First-principles data

CrV2O6 in Pc by r2SCAN+U -> site magnetic moment (max.) 2.33 μB, Js 0.52 T, energy change from FM to the most stable non-FM ordering 1.1 meV per magnetic atom